Simulation summary

According to HSE06 on r2SCAN geometries, an H atom (neighbours In at 1.72 Å (which has 4 O), In at 2.12 Å (3 O); nearest O at 2.83 and 3.07 Å) at an O vacancy holding one H (charge -1; as H on metal; the missing O was bonded to 2 In and 1 Zn; nearest metals In at 1.9 Å, Zn at 2.2 Å, In at 2.2 Å, Ga at 3.3 Å and Ga at 3.6 Å) in InGaZnO4 (amorphous) (remark: such values missed their lab check, which had only other elements; a learned potential made the glass; it may ionize in a larger cell; metals trap two of the electrons, and in HSE06 such forms are almost never as stable as charge +1; includes a lasting rearrangement of the glass) has a C_Q(²H) of 0.079 MHz and an EFG tensor asymmetry of 0.05.